Simulation summary

HISS run on diamond cubic Si (space group Fd-3m), interstitial Ca, net spin 1 μB at charge +1 and 2 μB at charge 0 (remark: the spin is unsure; depends on the cell's size; such barriers missed their lab check, and real ones can be far lower) finished: Marcus capture barrier (electron capture at charge +1) = 0.01 eV
HSE run on beta-Si3N4 (space group P63/m), interstitial Si, net spin 0 μB at charge 0 and 1 μB at charge -1 (remark: the spin is unsure; a lower electronic state was found; one vibration describes it poorly; such barriers missed their lab check, and real ones can be far lower) finished: Marcus capture barrier (electron capture at charge 0) = 0.03 eV, Marcus capture barrier (hole capture at charge -1) = 1.30 eV
DD-r2SCAN run on monoclinic HfO2 (space group P21/c), interstitial Ta, net spin 0 μB at charge +3 and 1 μB at charge +2 (remark: the spin is unsure; a lower electronic state was found; the host also self-traps holes; such barriers missed their lab check, and real ones can be far lower) finished: Marcus capture barrier (hole capture at charge +2) = 1.97 eV
DD-r2SCAN run on GaN (gallium nitride), Re_Ga center, total magnetic moment 1 μB for q = +3 and 2 μB for q = +2 (remark: such barriers missed their lab check, and real ones can be far lower) finished: Marcus capture barrier (electron capture at charge +3) = 2.44 eV, classical capture barrier from the configuration-coordinate curves (hole capture at charge +2) = 0.00 eV, Marcus capture barrier (hole capture at charge +2) = 0.00 eV